First-principles data

crystal & symmetry & method & remark & total magnetic moment per atom [μB/atom] \\
\hline
LiAgSe & F$\bar{4}$3m & r2SCAN meta-GGA & - & 0.0 \\
PtAs$_2$ & Pa$\bar{3}$ & r2SCAN meta-GGA & - & 0.0 \\
V$_3$O$_7$ & P2$_1$/c & r2SCAN+D4 & the magnetic order is undecided & 0.1 \\
K$_5$CuSb$_2$ & R$\bar{3}$m & r2SCAN+rVV10 & - & 0.0 \\